Simulation summary

[r2SCAN+rVV10] La6CoBr10 [#2]: electron density of states mass = 8.3 m_e, effective density of conduction states at 300 K = 6e+20 per cm³, distance to the next conduction band of its spin = 0.00 eV, hole mass = 12 m_e, hole density of states mass = 5.2 m_e, effective density of valence states at 300 K = 3e+20 per cm³
[r2SCAN meta-GGA] Er2Zn(SO4)2(TeO3)2 [#2]: electron density of states mass = 3.7 m_e, effective density of conduction states at 300 K = 1.8e+20 per cm³, distance to the next conduction band = 0.31 eV, hole mass = 5.1 m_e, hole density of states mass = 7.1 m_e, effective density of valence states at 300 K = 4.7e+20 per cm³
[r2SCAN+U] CuFe2(PO4)3 [#167]: electron density of states mass = 11 m_e, effective density of conduction states at 300 K = 9e+20 per cm³, distance to the next conduction band of its spin = 0.00 eV, hole mass = 3.0 m_e, hole density of states mass = 5.4 m_e, effective density of valence states at 300 K = 3.1e+20 per cm³
[r2SCAN+rVV10] RbTeSe [#5]: electron density of states mass = 0.78 m_e, effective density of conduction states at 300 K = 1.7e+19 per cm³, distance to the next conduction band = 0.69 eV, hole mass = 2.3 m_e, hole density of states mass = 3.5 m_e, effective density of valence states at 300 K = 1.7e+20 per cm³
[r2SCAN+rVV10] Hg3Ta2(SO4)F10 [#43]: electron density of states mass = 4.4 m_e, effective density of conduction states at 300 K = 2.3e+20 per cm³, distance to the next conduction band = 0.00 eV, hole mass = 2.4 m_e, hole density of states mass = 4.4 m_e, effective density of valence states at 300 K = 2.3e+20 per cm³
[r2SCAN+rVV10] C16H17ClN4OS [P-1]: electron density of states mass = 6.6 m_e, effective density of conduction states at 300 K = 4.3e+20 per cm³, distance to the next conduction band = 0.01 eV, hole mass = 11 m_e, hole density of states mass = 6.7 m_e, effective density of valence states at 300 K = 4.3e+20 per cm³
[r2SCAN+rVV10] RaP3 [#12]: electron density of states mass = 0.76 m_e, effective density of conduction states at 300 K = 1.7e+19 per cm³, distance to the next conduction band = 0.63 eV, hole mass = 1.2 m_e, hole density of states mass = 2.1 m_e, effective density of valence states at 300 K = 7.4e+19 per cm³
[r2SCAN+U] Na2BiMoF8 [#10]: electron density of states mass = 0.87 m_e, effective density of conduction states at 300 K = 2e+19 per cm³, distance to the next conduction band of its spin = 1.41 eV, hole mass = 22 m_e, hole density of states mass = 19 m_e, effective density of valence states at 300 K = 2.1e+21 per cm³
[r2SCAN+rVV10] Ba6Hf5S16 [#139]: electron density of states mass = 0.65 m_e, effective density of conduction states at 300 K = 1.3e+19 per cm³, distance to the next conduction band = 0.00 eV, hole mass = 1.5 m_e, hole density of states mass = 2.3 m_e, effective density of valence states at 300 K = 8.5e+19 per cm³
[r2SCAN+rVV10] K2BaThTe4 [#10]: electron density of states mass = 0.94 m_e, effective density of conduction states at 300 K = 2.3e+19 per cm³, distance to the next conduction band = 0.73 eV, hole mass = 0.82 m_e, hole density of states mass = 1.0 m_e, effective density of valence states at 300 K = 2.7e+19 per cm³
[r2SCAN meta-GGA] EuGdV2O8 [#119]: electron density of states mass = 13 m_e, effective density of conduction states at 300 K = 1.2e+21 per cm³, distance to the next conduction band of its spin = 2.57 eV, distance to the conduction bottom of the other spin = 0.03 eV, hole mass = 14 m_e, hole density of states mass = 16 m_e
[r2SCAN meta-GGA] NaScZrO4 [Pmc21]: electron density of states mass = 4.0 m_e, effective density of conduction states at 300 K = 2e+20 per cm³, distance to the next conduction band = 0.00 eV, hole mass = 2.2 m_e, hole density of states mass = 3.5 m_e, effective density of valence states at 300 K = 1.7e+20 per cm³
[r2SCAN+rVV10] KNaGa2Br8 [R-3]: electron density of states mass = 0.47 m_e, effective density of conduction states at 300 K = 8.1e+18 per cm³, distance to the next conduction band = 0.53 eV, hole mass = 8.1 m_e, hole density of states mass = 16 m_e, effective density of valence states at 300 K = 1.5e+21 per cm³
[r2SCAN meta-GGA] MgHgS2 [Cm]: electron density of states mass = 0.24 m_e, effective density of conduction states at 300 K = 3e+18 per cm³, distance to the next conduction band = 2.69 eV, hole mass = 1.5 m_e, hole density of states mass = 3.9 m_e, effective density of valence states at 300 K = 1.9e+20 per cm³
[r2SCAN meta-GGA] CsMgInF6 [#74]: electron density of states mass = 0.63 m_e, effective density of conduction states at 300 K = 1.3e+19 per cm³, distance to the next conduction band = 2.42 eV, hole mass = 9.5 m_e, hole density of states mass = 11 m_e, effective density of valence states at 300 K = 9.7e+20 per cm³
[r2SCAN+rVV10] NaAg2SbCl6 [#146]: electron density of states mass = 2.4 m_e, effective density of conduction states at 300 K = 9.3e+19 per cm³, distance to the next conduction band = 0.25 eV, hole mass = 4.1 m_e, hole density of states mass = 14 m_e, effective density of valence states at 300 K = 1.3e+21 per cm³